Sn₂Ge₃STe₄ (#8); PBEsol0; strong optical absorption onset E_onset at 10 μm⁻¹ 1.820 eV; power reflection coefficient at 589 nm 53.76 %; refractive index n (λ = 589 nm) 6.078; extinction coefficient k at 589 nm 1.573; refractive index n (λ = 193 nm) 1.206; extinction coefficient k at 193 nm 2.081
AgAuAl (#42); HSE06 hybrid DFT; calculated bandgap energy 0.00 eV
Y₃Ni₂CuAl₃ (#189); DFT (PBEsol); atomic volume 17.9 A^3/atom
W2Ru3Ir3 (P-6m2), neutral Ir vacancy, 24-atom cell, from the pure elements; DFT-LDA (remark: doubtful: it includes the strain energy of another functional's geometry); defect formation enthalpy ΔH_f 4.05 eV
CrMnAl₂ (#99), (110) surface plane, 10.2 Å thick layer; r2SCAN meta-GGA; work function 4.59 eV
Ti₅MnIr₆ (#10); DFT (PBEsol) (remark: not the ground state); electronic density of states near the Fermi level (within about 0.4 eV) 0.780 states/eV per atom; spin polarization P close to the Fermi level -12.22 %; arithmetic mean of the Voigt and Reuss shear moduli 97.01 GPa; Young's modulus E in the Hill approximation 256.2 GPa; largest local spin magnetic moment μ_spin 3.253 Bohr magnetons; Voigt-Reuss-Hill Poisson ratio ν_VRH 0.321
MgRhZn (I4mm), Cd substituting for Mg, 1 in 9; v2-sregTM; electronic density of states near the Fermi level (within about 0.4 eV) 0.292 states/eV per atom
CoCu₄Al₅ (#12), (100) surface plane, 15.0 Å thick layer; MS0; electronic density of states near the Fermi level (within about 0.2 eV) 0.386 states/eV per atom
LaPtBi (#186), neutral point defect V_Pt, 54-atom cell, μ_i = μ_i(pure element); HSE06 hybrid DFT (remark: doubtful: it includes the strain energy of another functional's geometry); defect formation enthalpy ΔH_f 1.15 eV
Pt₅Cu₂Ga (#55), (100) surface plane, 5.4 Å thick layer; HISS (remark: doubtful: it includes the strain energy of another functional's geometry); surface energy 2.04 J m-2
In₂Al₃PAs₄ (#160), neutral point defect V_As (next to 4 In), 40-atom cell, μ_i = μ_i(pure element); DFT (PBEsol) (remark: doubtful); defect formation enthalpy ΔH_f 2.03 eV
NbMoN (#129), neutral point defect V_Nb, 24-atom cell, μ_i = μ_i(pure element); mBEEF (remark: doubtful: it includes the strain energy of another functional's geometry); defect formation enthalpy ΔH_f 3.12 eV
Mo₂C (#166); r2SCAN meta-GGA; a-axis lattice constant 2.978 Å; c 14.49 Å; theoretical density 9.126 g/cm^3; mean nearest-neighbour distance 2.115 Å; shortest interatomic distance d_min 2.115 Å; vs experimental value: Mo2C (phase not stated): density 9.18 g/cm³ (directly measured density)
ScPt₂Zn (#123), (110) surface plane, 9.3 Å thick layer; HSE06 hybrid DFT; electronic density of states near the Fermi level (within about 0.2 eV) 0.243 states/eV per atom
eta-Ti₄Cu₂O; DFT (PBEsol); a-axis lattice constant 11.30 Å; vs experimental value: a = 11.47 Å (E9_3)
Cr₃GaC (#63), neutral point defect V_Ga, cell size N_atoms = 30; optPBE-vdW (remark: doubtful: the cells may be in different spin or electronic states, so their differences needn't come from the stated change); electronic density of states near the Fermi level (within about 0.4 eV) 0.984 states/eV per atom